First-principles data

With LAK on r²SCAN geometries, we obtain for an In atom (neighbours O at 2.11, 2.11, 2.20, 2.21, 2.27 and 2.38 Å; nearest metal In at 3.30 Å; 2.59 Å from the defect) at interstitial H (charge +1; as a hydroxyl; nearest metals In at 2.3 Å, In at 2.6 Å, Zn at 2.6 Å, In at 2.6 Å and In at 2.8 Å) in amorphous In-Ga-Zn oxide (In:Ga:Zn = 4:1:1) (remark: such values missed their lab check, which had only other elements; a learned potential made the glass) a ¹¹⁵In nuclear quadrupole coupling constant (C_Q) of 111 MHz and a quadrupolar asymmetry of 0.58. Calculations on an In atom (bonded to 6 O; 3.42 Å from the defect) at an O vacancy holding two H (charge +2; as one H on metal and a hydroxyl; the missing O was bonded to 2 Ga and 1 Zn; nearest metals Ga at 1.9 Å, Ga at 1.9 Å, Zn at 2.6 Å, In at 3.6 Å and Ga at 3.8 Å) in amorphous InGaZnO4 with a low mass density of 5.24 g cm⁻³ with HSE06 on r²SCAN geometries (remark: such values missed their lab check, which had only other elements; a learned potential made the glass) yield a ¹¹⁵In nuclear quadrupole coupling constant (C_Q) of -360 MHz. Calculations on an In atom (bonded to 7 O; to 6 O without the defect; 3.57 Å from the defect) at interstitial H (charge -1; as a hydroxyl; nearest metals Ga at 2.4 Å, In at 2.8 Å, In at 3.0 Å, In at 3.1 Å and In at 3.1 Å) in amorphous phase of In-Ga-Zn-O with 10:1:1 cation stoichiometry with r2SCAN (remark: such values missed their lab check, which had only other elements; a learned potential made the glass; metals trap two of the electrons, and in HSE06 such forms are almost never as stable as charge +1; includes a lasting rearrangement of the glass; the sign means little, as η is near 1) yield a ¹¹⁵In nuclear quadrupole coupling constant (C_Q) of 152 MHz and a quadrupolar asymmetry of 0.95. Calculations on an In atom (bonded to 6 O; 3.79 Å from the defect) at an O vacancy holding two H (charge 0; as two H on metals; the missing O was bonded to 4 In; nearest metals In at 2.0 Å, In at 2.2 Å, In at 2.3 Å, In at 2.6 Å and In at 3.7 Å) in In2O3 in the amorphous phase with LAK on r²SCAN geometries (remark: such values missed their lab check, which had only other elements; a learned potential made the glass) yield a ¹¹⁵In nuclear quadrupole coupling constant (C_Q) of 180 MHz. With HSE06 on r²SCAN geometries, we obtain for an In atom (with a share of the trapped electrons; neighbours O at 2.10, 2.30, 2.37 and 2.59 Å; nearest metal In at 2.76 Å; 1.81 Å from the defect) at an O vacancy (charge 0; the missing O was bonded to 3 In; nearest metals In at 1.8 Å, In at 2.0 Å, In at 2.6 Å, Ga at 3.4 Å and Ga at 4.0 Å) in amorphous phase of In-Ga-Zn-O with 1:2:1 cation stoichiometry (remark: such values missed their lab check, which had only other elements; a learned potential made the glass; includes a lasting rearrangement of the glass) a ¹¹⁵In nuclear quadrupole coupling constant (C_Q) of -386 MHz and a quadrupolar asymmetry of 0.50. With r2SCAN, we obtain for an In atom (bonded to 5 O at 2.05 to 2.15 Å) in amorphous In-Ga-Zn oxide (In:Ga:Zn = 2:1:1) (defect-free, quenched sample 5) (remark: such values missed their lab check, which had only other elements; a learned potential made the glass) a ¹¹⁵In nuclear quadrupole coupling constant (C_Q) of 170 MHz and a quadrupolar asymmetry of 0.59. With r2SCAN, we obtain for an In atom (bonded to 6 O; 2.65 Å from the defect) at an O vacancy (charge +2; the missing O was bonded to 2 In, 1 Ga and 1 Zn; nearest metals Zn at 2.0 Å, In at 2.2 Å, Ga at 2.3 Å, In at 2.6 Å and Zn at 3.1 Å) in amorphous phase of In-Ga-Zn-O with 4:2:3 cation stoichiometry (remark: such values missed their lab check, which had only other elements; a learned potential made the glass) a ¹¹⁵In nuclear quadrupole coupling constant (C_Q) of 138 MHz and a quadrupolar asymmetry of 0.27. Calculations on an In atom (bonded to 6 O; to 5 O without the defect; 3.97 Å from the defect) at interstitial H (charge -1; as a hydroxyl; nearest metals Ga at 2.5 Å, In at 2.8 Å, Zn at 2.8 Å, Zn at 3.2 Å and Ga at 3.3 Å) in amorphous phase of In-Ga-Zn-O with 3:1:2 cation stoichiometry with r2SCAN (remark: such values missed their lab check, which had only other elements; a learned potential made the glass; it may ionize in a larger cell; metals trap two of the electrons, and in HSE06 such forms are almost never as stable as charge +1; the sign means little, as η is near 1) yield a ¹¹⁵In nuclear quadrupole coupling constant (C_Q) of 287 MHz and a quadrupolar asymmetry of 0.91. With r2SCAN, we obtain for an In atom (bonded to 6 O; 2.77 Å from the defect) at interstitial H (charge -1; as a hydroxyl; nearest metals In at 2.7 Å, In at 2.7 Å, In at 2.7 Å, In at 2.8 Å and In at 2.9 Å) in In-Ga-O in the amorphous phase (In:Ga at. ratio 3:1) (remark: such values missed their lab check, which had only other elements; a learned potential made the glass; it may ionize in a larger cell; metals trap two of the electrons, and in HSE06 such forms are almost never as stable as charge +1; the sign means little, as η is near 1) a ¹¹⁵In nuclear quadrupole coupling constant (C_Q) of -180 MHz and a quadrupolar asymmetry of 0.94. Calculations on an In atom (bonded to 5 O; 3.84 Å from the defect) at an O vacancy holding one H (charge +1; as H on metal; the missing O was bonded to 1 In and 3 Zn; nearest metals Zn at 1.9 Å, Zn at 2.0 Å, In at 2.4 Å, Zn at 2.8 Å and Zn at 3.1 Å) in In-Zn-O in the amorphous phase (In:Zn at. ratio 1:5) with LAK on r²SCAN geometries (remark: such values missed their lab check, which had only other elements; a learned potential made the glass) yield a ¹¹⁵In nuclear quadrupole coupling constant (C_Q) of 238 MHz. Calculations on an In atom (bonded to 5 O; 3.16 Å from the defect) at interstitial H (charge +1; as a hydroxyl; nearest metals Ga at 2.4 Å, In at 2.6 Å, Zn at 2.6 Å, Ga at 2.8 Å and In at 3.1 Å) in amorphous In-Ga-Zn oxide (In:Ga:Zn = 3:2:1) with LAK on r²SCAN geometries (remark: such values missed their lab check, which had only other elements; a learned potential made the glass) yield a ¹¹⁵In nuclear quadrupole coupling constant (C_Q) of 118 MHz. Calculations on an In atom (bonded to 6 O at 2.11 to 2.37 Å) in amorphous In-Zn oxide (In:Zn = 2:1) (defect-free, quenched sample 1) with LAK on r²SCAN geometries (remark: such values missed their lab check, which had only other elements; a learned potential made the glass) yield a ¹¹⁵In nuclear quadrupole coupling constant (C_Q) of 176 MHz. With LAK on r²SCAN geometries, we obtain for an In atom (bonded to 5 O at 2.08 to 2.27 Å) in amorphous In-Ga-Zn oxide (In:Ga:Zn = 5:1:6) (defect-free, quenched sample 3) (remark: such values missed their lab check, which had only other elements; a learned potential made the glass) a ¹¹⁵In nuclear quadrupole coupling constant (C_Q) of 262 MHz. With LAK on r²SCAN geometries, we obtain for an In atom (bonded to 6 O; 3.15 Å from the defect) at an O vacancy holding one H (charge -1; as H on metal; the missing O was bonded to 1 In, 1 Ga and 2 Zn; nearest metals In at 1.7 Å, In at 2.1 Å, Zn at 2.2 Å, Ga at 2.7 Å and Zn at 3.2 Å) in amorphous phase of In-Ga-Zn-O with 1:1:2 cation stoichiometry (remark: such values missed their lab check, which had only other elements; a learned potential made the glass; metals trap two of the electrons, and in HSE06 such forms are almost never as stable as charge +1; includes a lasting rearrangement of the glass) a ¹¹⁵In nuclear quadrupole coupling constant (C_Q) of -267 MHz. With HSE06 on r²SCAN geometries, we obtain for an In atom (bonded to 6 O at 2.12 to 2.38 Å) in amorphous phase of In-Ga-Zn-O with 5:1:3 cation stoichiometry (defect-free, melt-quenched sample 1) (remark: such values missed their lab check, which had only other elements; a learned potential made the glass; the sign means little, as η is near 1) a ¹¹⁵In nuclear quadrupole coupling constant (C_Q) of 155 MHz. Calculations on an In atom (bonded to 5 O at 2.02 to 2.30 Å) in amorphous phase of In-Ga-Zn-O with 3:1:1 cation stoichiometry (defect-free, melt-quenched sample 3) with LAK on r²SCAN geometries (remark: such values missed their lab check, which had only other elements; a learned potential made the glass; the sign means little, as η is near 1) yield a ¹¹⁵In nuclear quadrupole coupling constant (C_Q) of -346 MHz.